First-principles data

HSE06 + transition-state theory with a kT/h prefactor run on undercoordinated Si atom (two bonds to O, one to Si, one dangling) near the boundary between SiO2 and the (110) surface of Si0.75Ge0.25 strained to a Si substrate, 1.4 Å into the amorphous SiO2 from interface 1, total charge 0, reaction: Si-H + H2O → Si-OH + H2 (remark: one path at one site in one model; the products have a lower arrangement; not checked against measurements) finished: log10 k_r (s⁻¹, ZPE-corrected, T = 125 °C) = -9.1, log10 k_r (s⁻¹, ZPE-corrected, T = 400 °C) = 0.1